DFT-r2SCAN gives substitutional N on the O site (N_{O}) in zircon (ZrSiO₄) (total spin moment of 1 μB in the +2 charge state and 0 μB in the +1 charge state, with a metastable structure in the +2 charge state) (remark: one charge is never the lowest (negative U); the same atoms are lower as another defect; the spin is unsure; this method missed its lab check) a transition level above valence band (+2/+1) of 0.22 eV and a transition level below conduction band (+2/+1) of 5.02 eV.
G0W0@ωB97X-D3(BJ)//ωB97X-D3(BJ) predicts that gaseous VO2 (name: vanadium dioxide) (remark: not checked against measurements) has a binding energy of occupied level 1 (counted from the highest, with levels of like energy grouped) of 9.1 eV, a binding energy of occupied level 2 (counted from the highest, with levels of like energy grouped) of 10.5 eV, a binding energy of occupied level 3 (counted from the highest, with levels of like energy grouped) of 11.4 eV, a binding energy of occupied level 4 (counted from the highest, with levels of like energy grouped) of 11.6 eV, a binding energy of occupied level 5 (counted from the highest, with levels of like energy grouped) of 11.8 eV and a binding energy of occupied level 6 (counted from the highest, with levels of like energy grouped) of 12.4 eV.
rev-vdW-DF2 predicts that the reaction Al(N(CH3)2)(acac)* → Al(acac)* + N(CH3)2* on Al-terminated NiAl(100) (acac: acetylacetonate) (remark: this method puts whole depositions too far uphill) has a reaction energy (each species adsorbed separately) of 0.22 eV.
r2SCAN + one-dimensional multiphonon theory with HSE06 coupling gives substitutional Au on the Mg site (Au_{Mg}) in MgO (magnesia) (μ_tot(q = +2) = 1 μB, μ_tot(q = +1) = 2 μB) (remark: the spin is unsure; the carrier changes its orbital on the way; from an extrapolated curve; other routes probably dominate; such values missed their lab check badly, and real capture can be far faster) a direct multiphonon capture cross-section at 300 K (hole capture at charge +1) of 5.9e-23 cm².
PBE0-D3(BJ)/SMD//B3LYP-D4 predicts that Si(OH)₃-F + H₃O⁺(aq) (acid hydrolysis, Si–F cleavage) (plus 4 explicit H2O, etchant conc. 1 M, proceeding associatively on a path other than the lowest found) (remark: this method missed its lab check; probably too high, as the hydronium must stay beside the bond) has a Gibbs energy barrier at 25 °C (largest rise from the reactants or any minimum reached first) of 91.3 kJ/mol.
PBE0-D3(BJ)/SMD//B3LYP-D4 predicts that the rupture of the In–O linkage of In(OH)₂(H₂O)–OSi(OH)₃ (a molecular model of indium silicate) on reaction with H₃PO₄ in water (with 3 extra explicit water molecules and 1 M etchant, route where the new group first attaches to the metal) (remark: this method missed its lab check; the change with temperature is unreliable; the metal has fewer neighbors than in many solids, so may react far more easily than its film; the metal may hold too few waters; ωB97M-V's barriers on metals are below measured ones; forms with a further bridge, which can be much lower, were left out) has a log10 of the Eyring rate per bond in s⁻¹ (80 °C, 1 mol/L of etchant) of 5.1 and a log10 of the Eyring rate per bond in s⁻¹ (160 °C, 1 mol/L of etchant) of 6.7.
rev-vdW-DF2//r2SCAN+rVV10 predicts that the reaction O-SiMe3* + WF6 → O-WF5* + SiMe3F (inhibitor's displacement; following O-H* + SiMe3(NMe2) → O-SiMe3* + HNMe2; the grafted Si is bonded to one O of the surface) on hydroxylated α-Al2O3(0001), with 15.3 bridging OH per nm² (1.37 nm² cell) (remark: not checked against measurements; other bonds change too) has a reaction energy (from the separated reactants to the separated products) of -1.01 eV.
DFT-HSE06 gives substitutional C on the O site adjacent to a Cu interstitial defect (C_{O}–Cuᵢ) in quartz (silicon dioxide) (#154) (total spin moment of 0 μB in the +3 charge state and 1 μB in the +2 charge state, with a metastable structure in the +2 charge state) (remark: the same atoms are lower as another defect; a lower electronic state was found; the pair isn't bound at some charges; an unsure charge correction; one vibration describes it poorly; such values missed their lab check) a Huang Rhys factor (charge +3, from the geometry of charge +2) of 80, an effective phonon energy (charge +3, along the +3/+2 configuration coordinate) of 16 meV, a Huang Rhys factor (charge +2, from the geometry of charge +3) of 69, an effective phonon energy (charge +2, along the +3/+2 configuration coordinate) of 19 meV and an emission width at 0 K (electron capture at charge +3) of 0.56 eV.